First-principles data

At the r²SCAN level, rock-salt TiN in Fm-3m shows a bulk modulus of 298 GPa. As measured, it has a bulk modulus of 292 GPa.

According to r2SCAN+D4, VSe5 in Cmcm has a formation energy of -0.4 eV per atom.

According to r2SCAN+rVV10, Sc5Sb3S in P63/mcm has a density of 5.45 g/cm³, an energy above competing phases of -8 meV/atom, a cohesive energy of 4.92 eV/atom and a states at Fermi level of 0.60 per eV per atom.

At the r²SCAN level, KLi2BO3 in Pnma, no. 62 shows a shear modulus of 23 GPa and a Young's modulus of 59 GPa.

At the PBE0 level, Sr24Ca7PtO32 in Amm2 shows a formation energy of -2.7 eV per atom.

At the r2SCAN+rVV10 level, Sb4(BO4)(PO4)3(1 1 -1) surface in Cm, no. 8 shows a surface energy of 0.3 J/m².

According to r²SCAN, Ag2TeO4(1 1 2) surface in C2/c, no. 15 (remark: perhaps lowered by a distortion) has a surface energy of 0.7 J/m².

At the r²SCAN level, interstitial Br in Co14Ni in P42/mnm (remark: with one Co atom pushed out of its site, with the framework broken) shows a binding energy of one added Br atom of -4.72 eV.

According to r2SCAN0, Bi11SbF36 in C2 (no spin) has a formation energy of -2.6 eV per atom.

At the r²SCAN level, Pd8SbAs2 in C2/m, no. 12 shows a density of 10.68 g/cm³, an energy above competing phases of 11 meV/atom, a cohesive energy of 4.13 eV/atom and a states at Fermi level of 0.33 per eV per atom.

At the r²SCAN level, ZnGa4As4S in R3m, no. 160 shows a net magnetic moment of 0.0 μB per atom.

According to HSE06, spinel ZnIn2O4 has a net magnetic moment of 0.0 μB per atom.

At the r²SCAN level, Sr2Pd3Sb2As(0 1 7) surface in Immm, no. 71 shows a surface energy of 0.8 J/m².

According to r²SCAN, Cu4TiTe4(02-21) surface in R3m, no. 160 has a surface energy of 0.4 J/m².

According to r2SCAN+rVV10, MgBe4Te5 in P3m1 has a formation energy of -0.5 eV per atom.

According to an optimally tuned hybrid with spin-orbit coupling, Au2Ga2TeS3 in C2, no. 5 has a calculated band gap of 1.8 eV.

According to r2SCAN+rVV10, Sr19In9N9 in C2/m, no. 12 has a volume of 27 Å³ per atom.

At the r²SCAN level, PmAlSi in I4_1md, no. 109 (remark: 4f moments left out) shows a net magnetic moment of 0.0 μB per atom.

At the B3LYP level, SrZn15O16 in Cm, no. 8 shows a formation energy of -1.7 eV per atom.

According to r²SCAN, the (10-14) surface of Ti4N3 in R-3m has a surface energy of 2.2 J/m².

According to r²SCAN, Sr8Al7(1 1 0) surface in P2_13, no. 198 has a work function of 2.5 eV.

At the r2SCAN+D4 level, 1T-TiSeS in P3m1 shows a net magnetic moment of 0.0 μB per atom.

According to r2SCAN+rVV10, the (001) surface of ZnTe in F-43m (another cut) (remark: may be polar) has a surface energy of 1.6 J/m². When ZnTe (F-43m) is measured, the surface energy is 0.56 J/m² ((110) face, fracture energy, fracture experiments).

According to r2SCAN+rVV10, the (010) surface of Tl2AsF5 in Cm (remark: a learned potential puts a cut that couldn't be used 0.13 J/m² lower) has a semilocal electron affinity of 3.12 eV and a semilocal ionisation energy of 7.06 eV.

According to r2SCAN, without spin-orbit coupling, over all directions, wurtzite-derived MgGeN2 has a mean electron effective mass of 0.27 electron masses.

At the r²SCAN level, Ba2NF in R-3m, no. 166 shows a net magnetic moment of 0.0 μB per atom.

At the r²SCAN level, Rh3Pd in P4/mmm, no. 123 shows a bulk modulus of 253 GPa.

At the r²SCAN level, Sc6Cu2In in Immm (remark: the magnetic order is undecided) shows a largest atomic moment of 0.08 μB, a magnetisation of 0.05 T, a size of the spin polarisation at Fermi level of 24 % and a lead of parallel spins over the best other order of 1 meV per magnetic atom.

At the a learned potential, on slabs that it relaxed and DFT didn't level, Bi2GeO5 in Cmc21 (face: (1 0 0)) shows a mean surface energy of the equilibrium shape, from slabs that a learned potential relaxed and DFT didn't of 0.93 J/m², a share of the equilibrium shape on its main form of face, from slabs that a learned potential relaxed and DFT didn't of 30 %, a flatness of the equilibrium shape, from slabs that a learned potential relaxed and DFT didn't of 1.03, an elongation of the equilibrium shape, from slabs that a learned potential relaxed and DFT didn't of 1.1, a sphericity of the equilibrium shape, from slabs that a learned potential relaxed and DFT didn't of 0.953 and a share of the equilibrium shape on {100}, from slabs that a learned potential relaxed and DFT didn't of 6 %.

According to r2SCAN+rVV10, Ag2InGaTe4 in I-4, no. 82 has a net magnetic moment of 0.0 μB per atom.

At the r²SCAN level, NpGaGe2 in P4/mmm shows a mean energy of a set of vacancies of 1.03 eV.

According to HSE06, BaI2·2H2O in C2/c, no. 15 has a calculated least direct gap of 4.81 eV, a calculated band gap with spin-orbit coupling of 4.53 eV, a density of 4.13 g/cm³ and an energy above competing phases of 6 meV/atom. In the lab, it shows a density of 4.205 g/cm³.